Simulation summary

Q: What does G0W0@ωB97X-D3(BJ)//ωB97X-D3(BJ) give for gaseous GaH2(NMe2) (name: (dimethylamido)dihydridogallium) (remark: not checked against measurements)?
A: The BE of occupied level 8 (levels counted from the highest, degeneracies grouped) is 15.5 eV, the BE of occupied level 9 (levels counted from the highest, degeneracies grouped) is 16.5 eV, the BE of occupied level 10 (levels counted from the highest, degeneracies grouped) is 20.2 eV, the BE of occupied level 11 (levels counted from the highest, degeneracies grouped) is 22.9 eV, the BE of occupied level 12 (levels counted from the highest, degeneracies grouped) is 25.9 eV and the BE of occupied level 13 (levels counted from the highest, degeneracies grouped) is 27.6 eV.

Q: What does G0W0@ωB97X-D3(BJ)//ωB97X-D3(BJ) give for gaseous SnF(dmamp) (name: (1-dimethylamino-2-methyl-2-propoxo)fluorotin) (remark: not checked against measurements)?
A: The BE of occupied level 8 (levels counted from the highest, degeneracies grouped) is 13.0 eV, the BE of occupied level 9 (levels counted from the highest, degeneracies grouped) is 13.8 eV, the BE of occupied level 10 (levels counted from the highest, degeneracies grouped) is 14.0 eV, the BE of occupied level 11 (levels counted from the highest, degeneracies grouped) is 14.4 eV, the BE of occupied level 12 (levels counted from the highest, degeneracies grouped) is 14.8 eV and the BE of occupied level 13 (levels counted from the highest, degeneracies grouped) is 15.3 eV.

Q: What does G0W0@ωB97X-D3(BJ)//ωB97X-D3(BJ) give for gaseous Sn(CH2SiMe3)Cl3 (name: trichloro(trimethylsilylmethyl)tin) (remark: not checked against measurements)?
A: The BE of occupied level 8 (levels counted from the highest, degeneracies grouped) is 14.3 eV, the BE of occupied level 9 (levels counted from the highest, degeneracies grouped) is 14.7 eV, the BE of occupied level 10 (levels counted from the highest, degeneracies grouped) is 15.0 eV, the BE of occupied level 11 (levels counted from the highest, degeneracies grouped) is 15.3 eV, the BE of occupied level 12 (levels counted from the highest, degeneracies grouped) is 16.1 eV and the BE of occupied level 13 (levels counted from the highest, degeneracies grouped) is 16.7 eV.

Task: estimate the G0W0@ωB97X-D3(BJ)//ωB97X-D3(BJ) result for gaseous SeF4 (name: selenium tetrafluoride) (remark: not checked against measurements).
Answer: BE of occupied level 8 (levels counted from the highest, degeneracies grouped) 25.3 eV, BE of occupied level 9 (levels counted from the highest, degeneracies grouped) 36.9 eV, BE of occupied level 10 (levels counted from the highest, degeneracies grouped) 38.6 eV and BE of occupied level 11 (levels counted from the highest, degeneracies grouped) 39.9 eV